DFT results

Formula; Symmetry; Functional; Remark; B_0 [GPa]
PdNi7; P-6m2; MACE-MPA-0 (machine-learned potential); -; 195
Al₄ScY₃O₁₂; Pm; MACE-MPA-0 (machine-learned potential); -; 191
Nb6ZnBi2; P-62m; PBEsol; -; 143
AuCo₂Hf₂; P4/mbm; r2SCAN; -; 175
Cd2SeTe; R3m; PET-OMat-S (machine-learned potential); -; 39
GaFe₂C; P6₃/mmc; PBEsol; not the ground state; 204
Co2Ag3Al2; C2/m; EAM (force field); doubtful: it relaxed to a cell whose proportions differ from the given one's by over 8%; 129
AuSc₂Si₃; P-6m2; PET-MAD-S 1.6 (machine-learned potential); doubtful: it relaxed to a cell whose proportions differ from the given one's by over 8%; 87
PdLaSi₂; Cmcm; HSE06; -; 114
Na4Cu2PSb; Amm2; PET-OMat-S (machine-learned potential); -; 29
Bi₇Al₃Tl₂In₂; R3m; SevenNet-0 (machine-learned potential); -; 31
CdTeSe₂; C2/m; rev-vdW-DF2; -; 48